First-principles data

Compound & Space group & Case & Functional & Remark & Result \\
\hline
uncovered (0001) face of cobalt & - & band of the S-C stretch of CH2 bonded to C and S (mixed with the skeletal bend at CH2 bonded to C and S; one mode per cell) at the reacting site after the step EtSH → SEt* + H* (EtSH dissociates at a bond to H), supercell cross-section 0.8 nm² & r²SCAN+rVV10 & the product may have lower forms & ⟨d⟩ of the stretching bonds 1.850 angstrom; longitudinal interatomic force constant (Cartesian IFC) of the bond 7.3 eV/Å²; contribution of the assigned motion to the band 50 % \\
a Se vacancy near the interface of amorphous HfO2 on monolayer WSe2 & - & 1.6 Å into the monolayer WSe2 from interface 2, at a site bonded to 3 W, Fermi level at the VBM of monolayer WSe2, against trigonal Se & HSE06+D3(BJ) & one site in one model; not checked against measurements & defect formation energy in charge state 0 3.58 eV; defect formation energy in charge state -1 4.79 eV; defect formation energy in charge state -2 6.52 eV \\
α-quartz SiO$_{2}$ & - & ($\mathrm{C_{Si}}$–$\mathrm{F_{O}}$) defect complex, charge +1, C1 symmetry, local vibrational mode: the 2nd highest of 4 & r2SCAN & - & KE(defect C)/KE(mode) 0.67; proportion of the vibrational mode's kinetic energy carried by an O neighbour 1.28 Å away from the C of the defect (greater share of 2 such neighbours) 0.14; mode kinetic energy fraction on O at 1.28 Å from the defect C atom (lower value of 2 such neighbors) 0.13; squared amplitude of the normalised mass-weighted eigenvector on one O atom at a distance of 1.27 Å from the defect C 0.02; inclination to the c axis of the motion of the carbon atom in the defect 70 degrees \\
near-interfacial V_O defect containing 2 added F atoms, a-SiO$_{2}$ on a-InGaZnO$_{4}$ & - & 0.3 Å deep in a-SiO$_{2}$, measured from interface 1 & r2SCAN & one site in one model; the same calculation in HSE06 missed its lab check & thermodynamic charge-state transition energy (+1/0) measured from the valence band top of amorphous InGaZnO$_{4}$ 0.06 eV \\
uncovered (110) face of molybdenum & - & I atom (bonded to Hf, and to 3 Mo of the surface; one of 3 alike) of intact adsorbed HfI4, at a coverage of 0.89/nm² & r²SCAN+rVV10 & partly dissociated, with a bond stretched by over 18% & I-Hf bond distance 3.07 angstrom; d$_{min}$(I_ads–Mo_surf) 2.88 angstrom; maximum bond length r$_{max}$(I–Mo_surf) 3.00 angstrom; height relative to the topmost heavy atom of the surface before adsorption 2.4 angstrom \\
seventh transition state in the aqueous cleavage of the Si-O bond of Si(NH2)2(OH)-OSiH3 (a cluster model of silicon oxynitride) by water (helped by H3PO4) & - & 3 further explicit waters, etchant at 1 mol/L, associative path; at this point: H transfer & B3LYP-D4/C-PCM & - & silicon–oxygen separation along the bond to the leaving group 1.784 angstrom; unsigned wavenumber of the imaginary mode 572 cm^-1 \\
*CH$_{3}$CH(CH$_{3}$)OH → *CH$_{3}$C(CH$_{3}$)OH + *H over Ru(0001) & - & - & RPBE//rev-vdW-DF2 & - & activation energy (E$_{a}$) relative to the adsorbed reactant state 1.16 eV; transition-state level on the energy profile, with the gas-phase reactant as zero 1.14 eV \\
hydroxylated m-ZrO$_{2}$($\bar{1}$11) slab carrying 4.5 bridging OH per nm² & - & tetrakis(dimethylamido)zirconium adsorbed on a full inhibitor layer of bis(dimethylamino)dimethylsilane (bound by SiMe2(NMe2)2 + H* → SiC4H12N* + C2H7N; 2.3 per nm²), less one molecule per cell,, simulation cell cross-section 1.33 nm² & optB88-vdW//r²SCAN+rVV10 & not checked against measurements & non-dissociative adsorption energy (negative if bound) -2.06 eV \\
clean (111) facet of Pt & - & HfI4 adsorbed, simulation cell cross-section 1.07 nm² & r²SCAN+rVV10 & its electronic state is in doubt & non-dissociative adsorption energy (negative if bound) -4.39 eV \\
Cu in place of one W atom in the top plane of the W(110) surface & - & - & r²SCAN+rVV10 on rescaled rev-vdW-DF2 geometries & the same calculation in rev-vdW-DF2 missed its lab check on pure metals & formation energy of substitutional Cu on the W site (referenced to the elemental solids) 0.51 eV; ΔE$_{seg}$ (this site minus the equivalent site at 4.4 Å depth) -1.11 eV \\
amorphous In-Ga-O with In:Ga = 1:5 & - & O atom (bonded to 3 Ga; 3.17 Å from the defect) at an O vacancy (charge 0; the missing O was bonded to 3 Ga; nearest metals Ga at 1.5 Å, Ga at 1.8 Å, Ga at 2.1 Å, Ga at 3.2 Å and Ga at 3.5 Å) & LAK on r²SCAN geometries & such values missed their lab check; a learned potential made the glass & NQCC C_Q for ¹⁷O 3.56 MHz \\
zincblende GaAs & F$\bar{4}$3m & $\mathrm{Fe_{i}}$ defect, defect density 1e20 cm-3, +1 charge state, 3 unpaired spins, 300 K, BTE-RTA, electron-phonon scattering not included & r²SCAN + T-matrix and Boltzmann transport & this method missed its lab check on dopants that give free carriers; the defect's scattering is probably a little low; leaves out scattering by the defect's spin or reorientation & frequency below which phonons contribute 50% of κ$_{L}$ 1.9 THz; cutoff phonon mean free path for 50% accumulation of κ$_{lat}$ 97 nm \\
hydroxylated ($\bar{1}$11) face of monoclinic-phase HfO$_{2}$ with singly coordinated OH at 2.3 nm⁻² and bridging OH at 2.3 nm⁻² & - & band of the scissor of CH2 bonded to C and Zn (one mode per cell) at the reacting site after the step O-H* + ZnEt2 → O-ZnEt* + C2H6, supercell cross-section 1.3 nm² & rev-vdW-DF2 & not checked against measurements; the product may have lower forms & IR intensity per cell with the field normal to the surface 1.4 km/mol \\
Zn/Si co-substituted wurtzite AlN with cation-site fractions of 16.7% Zn and 16.7% Si & - & zero stress, one Al$_{32}$Zn$_{8}$Si$_{8}$N$_{48}$ special quasirandom structure (SQS) & r²SCAN+rVV10 & this method missed its lab check & squared thickness-mode coupling factor k_t² 4.1 % \\
gaseous As2H4 & - & name: diarsane & ωB97X-D3(BJ) & - & charge on each AsH$_{2}$ unit by Hirshfeld partitioning 0.00 e \\
outward hopping of N atoms at the Al-terminated (001) facet of θ-CuAl$_{2}$ & - & N coverage 1.4 nm⁻², lowest-energy subsurface site (depth ≤ 2.15 Å) → lowest-energy adsorption site & rev-vdW-DF2 + harmonic transition-state theory & not checked against measurements & base-10 logarithm of the rate constant in s⁻¹ at 200 °C 5.0; base-10 logarithm of the rate constant in s⁻¹ at 300 °C 6.4; base-10 logarithm of the rate constant in s⁻¹ at 400 °C 7.4 \\